First-principles data

Within HISS, a bismuth substitutional on aluminum in α-Al2O3 (No. 167) (M_tot = 1 μ_B at q = +1, M_tot = 0 μ_B at q = 0) (remark: this method missed its lab check) is found to have a charge-state transition level (0/+1) referenced to the VBM of 3.33 eV and a charge-state transition level (0/+1) under the CBM of 6.11 eV.

A phosphorus substitutional on zinc in magnesium zinc selenide (MgZn7Se8) (No. 216) (ordered alloy, 24g site, 4 Se neighbours at a mean 2.46 Å) was studied in DD-RSH-CAM (remark: a charge may not be stable), where its charge-state transition level (+2/+3) referenced to the VBM equals 0.68 eV, its charge-state transition level (+2/+3) under the CBM equals 2.52 eV, its charge-state transition level (+1/+2) referenced to the VBM equals 0.81 eV and its charge-state transition level (+1/+2) under the CBM equals 2.39 eV.

Sb on Cd's site in zinc-blende CdTe (F-43m) (net spin 1 μB at charge +2 and 0 μB at charge +1) was studied in HISS (remark: this method missed its lab check), where its charge-state transition level (+1/+2) referenced to the VBM equals 0.23 eV and its charge-state transition level (+1/+2) under the CBM equals 1.62 eV.

Within r2SCAN+rVV10 with HSE06 band edges, a palladium substitutional on arsenic in α-As2Te3 (No. 12) (at the 4i position with 6 Te nearest neighbours at 2.87 Å on average) (remark: spin-orbit coupling matters here, and is left out; less sure for a partly filled d or f shell; this method missed its lab check) is found to have a charge-state transition level (0/+1) referenced to the VBM of 0.52 eV and a charge-state transition level (0/+1) under the CBM of 0.24 eV.

A titanium substitutional on tungsten in 2H-WS2 (No. 194) (M_tot = 0 μ_B at q = 0, M_tot = 1 μ_B at q = -1) was studied in DD-r2SCAN, where its charge-state transition level (−1/0) referenced to the VBM equals 0.20 eV and its charge-state transition level (−1/0) under the CBM equals 1.31 eV.

Within DFT-r2SCAN, an iridium substitutional on gallium in hexagonal GaN (ground-state structure at each charge state q) (remark: not checked against measurements) is found to have a charge-state transition level (0/+1) referenced to the VBM of 1.50 eV, a d(E_T − E_V)/dp, +1/0 level of 3 meV/GPa and a pressure derivative of the (+1/0) level depth below the conduction-band minimum of 32 meV/GPa.

B on Al's site next to a vacancy of N in wurtzite AlN (P63mc) (net spin 0 μB at charge +1 and 1 μB at charge 0) was studied in DD-r2SCAN, where its charge-state transition level (0/+1) referenced to the VBM equals 5.12 eV and its charge-state transition level (0/+1) under the CBM equals 1.53 eV.

Ce on Be's site in wurtzite BeO (P63mc) was studied in DD-RSH-CAM (remark: less sure for a partly filled d or f shell; a charge may not be stable; the host's gap may be too wide; not checked against measurements), where its charge-state transition level (−1/0) referenced to the VBM equals 9.66 eV, its charge-state transition level (−1/0) under the CBM equals 2.01 eV, its charge-state transition level (−2/−1) referenced to the VBM equals 9.89 eV, its charge-state transition level (−2/−1) under the CBM equals 1.77 eV, its charge-state transition level (−4/−3) referenced to the VBM equals 11.56 eV and its charge-state transition level (−4/−3) under the CBM equals 0.10 eV.

An interstitial silver atom in Al7BN8 (No. 8) (ordered alloy) was studied in G₀W₀@r2SCAN + r2SCAN relaxation energies (remark: a lower state may be missing; less sure for a partly filled d or f shell; the host's gap may be too narrow; not converged with the cell's size; not checked against measurements), where its charge-state transition level (+1/+2) referenced to the VBM equals 0.27 eV, its charge-state transition level (0/+1) referenced to the VBM equals 3.87 eV and its charge-state transition level (−1/0) referenced to the VBM equals 4.38 eV.

A silicon substitutional on gallium in luzonite Ga3AlAs4 (ordered alloy) was studied in HSE06 + a hydrogenic model with r2SCAN's band mass (remark: this method missed its lab check), where its charge-state transition level (0/+1) referenced to the VBM equals 1.67 eV and its charge-state transition level (0/+1) under the CBM equals 0.00 eV.

Within DD-r2SCAN, N on B's site in h-BN (P63/mmc) (net spin 0 μB at charge 0 and 1 μB at charge -1) (remark: the same atoms are lower as another defect) is found to have a charge-state transition level (−1/0) referenced to the VBM of 5.69 eV and a charge-state transition level (−1/0) under the CBM of 1.05 eV.

Within r2SCAN with HSE06 band edges, a silver substitutional on lanthanum in cubic La2O3 (No. 206) (substitutional on Wyckoff letter d (multiplicity 24), surrounded by 6 oxygen atoms averaging 2.45 Å away) (remark: less sure for a partly filled d or f shell; r2SCAN misplaces the host's 4f levels; a charge may not be stable; an unsure finite-size correction; the host's gap may be too narrow) is found to have a charge-state transition level (−4/−2) referenced to the VBM of 4.63 eV and a charge-state transition level (−4/−2) under the CBM of 0.29 eV.

Within r2SCAN+rVV10 with HSE06 band edges + a polaron self-interaction correction, a cerium substitutional on bismuth in rhombohedral Bi2Se3 (No. 166) (remark: spin-orbit coupling matters here, and is left out; less sure for a partly filled d or f shell; this method missed its lab check) is found to have a charge-state transition level (0/+1) referenced to the VBM of 0.15 eV and a charge-state transition level (0/+1) under the CBM of 0.65 eV.

An interstitial nickel atom in Zn4SeS3 (No. 215) (ordered alloy) was studied in DFT-HSE06 (remark: a lower state may be missing; less sure for a partly filled d or f shell; the host's gap may be too narrow; this method missed its lab check), where its charge-state transition level (+1/+2) referenced to the VBM equals 0.43 eV, its charge-state transition level (+1/+2) under the CBM equals 2.61 eV, its charge-state transition level (0/+1) referenced to the VBM equals 2.15 eV and its charge-state transition level (0/+1) under the CBM equals 0.88 eV.

Within HISS, the complex formed by a vacancy on the carbon sublattice and a vanadium substitutional on silicon in 4H-SiC (hh configuration (C at an h site, Si at an h site), magnetic moment 2 μB in charge state +1 and 1 μB in charge state 0) (remark: the spin is unsure; this method missed its lab check) is found to have a charge-state transition level (0/+1) referenced to the VBM of 1.86 eV and a charge-state transition level (0/+1) under the CBM of 1.83 eV.

Within DFT-HSE06, a nitrogen substitutional on oxygen in cubic Y2O3 (No. 206) (M_tot = 2 μ_B at q = +3, M_tot = 1 μ_B at q = +2) (remark: it has rearranged away from the named sites; one charge is never the lowest (negative U)) is found to have a charge-state transition level (+2/+3) referenced to the VBM of 1.20 eV and a charge-state transition level (+2/+3) under the CBM of 4.46 eV.